Simulation summary

rhombohedral Tb4Sc3Se7 (terbium scandium selenide) (R-3m, no. 166) by isotropic Eliashberg theory in r²SCAN => superconducting transition temperature from isotropic Eliashberg theory 6.6 K
monoclinic In16O17 (indium oxide) (Cm, no. 8), temperature: 300 by r²SCAN => c-axis lattice thermal conductivity at 300 K from the Boltzmann transport equation with r2SCAN 3.17 W/m-K
M-yttrium orthotantalate (C2/c, no. 15) by Boltzmann equation in r²SCAN => wave-like tunneling fraction of the lattice thermal conductivity at 300 K from the Boltzmann transport equation with r2SCAN 7.09 %, anisotropy factor κ_lat(max)/κ_lat(min) at T = 300 K from the BTE with the r2SCAN meta-GGA 1.48, smallest eigenvalue of the κL tensor at 300 K (r2SCAN-BTE) 4.37 W/m-K, ⟨Γ/ω⟩ (phonon BTE, r2SCAN, 300 K) 2.17 %, orientationally averaged κ_lat at 300 K from r2SCAN 5.6 W/m-K
tetragonal Li2AgIn2AlTe6 (110) surface (I-42d, no. 122) by r²SCAN => IP 5.7 eV
tetragonal zinc cobaltite (P4122, no. 91) by r²SCAN => bulk modulus B 211 GPa
cubic Lu4Cu3ZnSn4 intermetallic (P-43m, no. 215) by r²SCAN => density 9.20 g/cc, decomposition energy ΔEd (compound minus competing phases) 28 meV per atom, cohesive energy Ec 4.20 eV atom⁻¹, total density of states (TDOS) at EF 0.19 per eV per atom
tetragonal In2BiTe (indium bismuth telluride) (P4/mmm, no. 123) by r²SCAN+rVV10 => density 7.89 g/cc, decomposition energy ΔEd (compound minus competing phases) 32 meV per atom, cohesive energy Ec 2.79 eV atom⁻¹, total density of states (TDOS) at EF 0.36 per eV per atom
Ni3O4 (Cmmm), temperature: 300 by r²SCAN+U (remark: without scattering by spins) => lattice thermal conductivity along the most conductive direction at 300 K (BTE, r2SCAN+U) 35.48 W/m-K, directionally averaged isotopically pure lattice thermal conductivity κ_lat at 300 K from the Boltzmann transport equation with r²SCAN+U 24.67 W/m-K, κL along a at 300 K (BTE, r2SCAN+U) 17.45 W/m-K, κ_lat,b (300 K, BTE, r²SCAN+U) 18.20 W/m-K, c-axis lattice thermal conductivity at 300 K from the Boltzmann transport equation with r2SCAN+U 35.48 W/m-K